Simulation summary

At the PBEsol+DMFT level, the (10-10) surface plane of Y2Rh3Si [P63/mmc, hexagonal] (4.7 Å film) shows a largest long-lived d-shell local moment in the paramagnetic state of 0.127 μ_B, a maximum short-time (τ = 0) d-shell moment of 1.187 μ_B and a quasiparticle mass enhancement of 1.118.
At the PBEsol+DMFT level, the (110) surface plane of MgZr3Co2 [P4/mmm, tetragonal] (4.3 Å film) shows a largest long-lived d-shell local moment in the paramagnetic state of 0.095 μ_B, a maximum short-time (τ = 0) d-shell moment of 1.448 μ_B and a quasiparticle mass enhancement of 1.079.
According to PBEsol+DMFT, the (111) surface plane of RhNi3 [Pm-3m, cubic] (8.2 Å film) has a largest long-lived d-shell local moment in the paramagnetic state of 0.437 μ_B, a maximum short-time (τ = 0) d-shell moment of 1.236 μ_B and a quasiparticle mass enhancement of 2.087.
According to PBEsol+DMFT, SrV2O5 [P21/m, monoclinic] has a largest long-lived d-shell local moment in the paramagnetic state of 0.992 μ_B and a maximum short-time (τ = 0) d-shell moment of 1.579 μ_B.
At the PBEsol+DMFT level, Ta3Nb2CrC6 [P3m1] shows a largest long-lived d-shell local moment in the paramagnetic state of 1.578 μ_B and a maximum short-time (τ = 0) d-shell moment of 2.372 μ_B.
At the PBEsol+DMFT level, zirconium substituting for hafnium in HfMnAu4 [P4/mmm, tetragonal] (1 in 4) shows a largest long-lived d-shell local moment in the paramagnetic state of 3.911 μ_B and a maximum short-time (τ = 0) d-shell moment of 3.996 μ_B.
At the PBEsol+DMFT level, a thin film exposing the (0001) face of Rh2Ni3 (about 10 Å thick ({111} on the underlying cubic axes), with Pt for the outermost Ni) shows a largest long-lived d-shell local moment in the paramagnetic state of 0.203 μ_B, a maximum short-time (τ = 0) d-shell moment of 1.293 μ_B and a quasiparticle mass enhancement of 1.252.
At the PBEsol+DMFT level, the (110) surface plane of Hf5TaFe4 [P4/mmm, tetragonal] (6.6 Å film) shows a largest long-lived d-shell local moment in the paramagnetic state of 0.635 μ_B, a maximum short-time (τ = 0) d-shell moment of 1.827 μ_B and a quasiparticle mass enhancement of 1.443.
According to PBEsol+DMFT, aluminum substituting for platinum (next to 12 Pt) in Pt7Pd [Fm-3m, cubic] (1 in 28) has a largest long-lived d-shell local moment in the paramagnetic state of 0.089 μ_B and a maximum short-time (τ = 0) d-shell moment of 0.784 μ_B.
At the PBEsol+DMFT level, a thin film exposing the (100) face of NiS2 (about 9 Å thick, with Te for the outermost S) shows a largest long-lived d-shell local moment in the paramagnetic state of 0.292 μ_B, a maximum short-time (τ = 0) d-shell moment of 1.110 μ_B and a quasiparticle mass enhancement of 1.561.
According to PBEsol+DMFT, inverse trirutile WV2O6 has a largest long-lived d-shell local moment in the paramagnetic state of 1.820 μ_B and a maximum short-time (τ = 0) d-shell moment of 2.115 μ_B.
At the PBEsol+DMFT level, the (0001) surface plane of Co3PtNi3 [P63/m, hexagonal] (10.2 Å film) shows a largest long-lived d-shell local moment in the paramagnetic state of 1.528 μ_B, a maximum short-time (τ = 0) d-shell moment of 1.862 μ_B and a quasiparticle mass enhancement of 3.146.
At the PBEsol+DMFT level, FePd3Ni2 [P2/m] shows a largest long-lived d-shell local moment in the paramagnetic state of 2.923 μ_B and a maximum short-time (τ = 0) d-shell moment of 3.042 μ_B.
At the PBEsol+DMFT level, a neutral vacancy on the strontium sublattice in SrNiSi2 [R3m, rhombohedral] (32-atom cell) shows a largest long-lived d-shell local moment in the paramagnetic state of 0.021 μ_B and a maximum short-time (τ = 0) d-shell moment of 0.929 μ_B.
At the PBEsol+DMFT level, Cu4CrFeSn2S8 [I-4m2, tetragonal] shows a largest long-lived d-shell local moment in the paramagnetic state of 4.239 μ_B and a maximum short-time (τ = 0) d-shell moment of 4.336 μ_B.
At the PBEsol+DMFT level, VGaO3 [P63/mmc, hexagonal] shows a largest long-lived d-shell local moment in the paramagnetic state of 1.968 μ_B and a maximum short-time (τ = 0) d-shell moment of 2.140 μ_B.
At the PBEsol+DMFT level, the (10-10) surface of Fe2Si [P-62m] (16.7 Å film) shows a largest long-lived d-shell local moment in the paramagnetic state of 2.178 μ_B and a maximum short-time (τ = 0) d-shell moment of 2.509 μ_B.
According to PBEsol+DMFT, Rb2PdH6 [Fm-3m, cubic] has a largest long-lived d-shell local moment in the paramagnetic state of 0.000 μ_B and a maximum short-time (τ = 0) d-shell moment of 0.836 μ_B.
According to PBEsol+DMFT, ErRu2Sn [I4/mmm, tetragonal] has a largest long-lived d-shell local moment in the paramagnetic state of 0.134 μ_B, a maximum short-time (τ = 0) d-shell moment of 1.442 μ_B and a quasiparticle mass enhancement of 1.163.
At the PBEsol+DMFT level, Ge substituting for Sb in TiMn2Sb [Fm-3m] (1 in 8) shows a largest long-lived d-shell local moment in the paramagnetic state of 0.614 μ_B and a maximum short-time (τ = 0) d-shell moment of 1.996 μ_B.
According to PBEsol+DMFT, iron substituting for platinum (site 2 of 4) in PtSeTe [P3m1, trigonal] (6.25% Fe) has a largest long-lived d-shell local moment in the paramagnetic state of 0.804 μ_B and a maximum short-time (τ = 0) d-shell moment of 1.779 μ_B.
According to PBEsol+DMFT, Ru2CoNi2Al3 [R3m, rhombohedral] has a largest long-lived d-shell local moment in the paramagnetic state of 1.741 μ_B and a maximum short-time (τ = 0) d-shell moment of 1.952 μ_B.
According to PBEsol+DMFT, the (001) surface plane of Mn5Co6Si [Immm, orthorhombic] (11.9 Å film) has a largest long-lived d-shell local moment in the paramagnetic state of 3.692 μ_B and a maximum short-time (τ = 0) d-shell moment of 3.823 μ_B.
At the PBEsol+DMFT level, the (10-11) surface plane of CaTiO3 [R-3, rhombohedral] (4.4 Å film) shows a largest long-lived d-shell local moment in the paramagnetic state of 0.000 μ_B and a maximum short-time (τ = 0) d-shell moment of 1.207 μ_B.
At the PBEsol+DMFT level, the (010) surface plane of InMnF3 [Ama2, orthorhombic] (13.5 Å film) (remark: not the ground state) shows a largest long-lived d-shell local moment in the paramagnetic state of 4.904 μ_B and a maximum short-time (τ = 0) d-shell moment of 4.914 μ_B.
According to PBEsol+DMFT, Cr2Rh3Pt4 [C2/m, monoclinic] (remark: not the ground state) has a largest long-lived d-shell local moment in the paramagnetic state of 2.732 μ_B and a maximum short-time (τ = 0) d-shell moment of 3.243 μ_B.
According to PBEsol+DMFT, spinel Sc2MnS4 (remark: not the ground state) has a largest long-lived d-shell local moment in the paramagnetic state of 4.748 μ_B and a maximum short-time (τ = 0) d-shell moment of 4.775 μ_B.
At the PBEsol+DMFT level, Fe substituting for Al in beta-Al2TiO5 [Cmcm] (1 in 12) shows a largest long-lived d-shell local moment in the paramagnetic state of 4.671 μ_B and a maximum short-time (τ = 0) d-shell moment of 4.702 μ_B.
According to PBEsol+DMFT, tin substituting for thallium in Na2TlFeO4 [P2/m, monoclinic] (1 in 4) has a largest long-lived d-shell local moment in the paramagnetic state of 4.776 μ_B and a maximum short-time (τ = 0) d-shell moment of 4.796 μ_B.
According to PBEsol+DMFT, Se substituting for S (3-fold site) in LiMn3S4F2 [P-3m1] (1 in 12) has a largest long-lived d-shell local moment in the paramagnetic state of 4.650 μ_B and a maximum short-time (τ = 0) d-shell moment of 4.685 μ_B.
According to PBEsol+DMFT, CrFe4Ir [F-43m, cubic] has a largest long-lived d-shell local moment in the paramagnetic state of 1.096 μ_B and a maximum short-time (τ = 0) d-shell moment of 2.438 μ_B.
At the PBEsol+DMFT level, tantalum substituting for titanium in Ti2CoPd [P4/mmm, tetragonal] (1 in 16) shows a largest long-lived d-shell local moment in the paramagnetic state of 0.401 μ_B and a maximum short-time (τ = 0) d-shell moment of 1.659 μ_B.